MnP-type platinum silicide, Ag incorporated on the Pt sublattice (Ag_Pt), sublattice concentration 1/16 by DFT (LDA) (remark: doubtful: it includes the strain energy of another functional's geometry) → energy of substitution 2.17 eV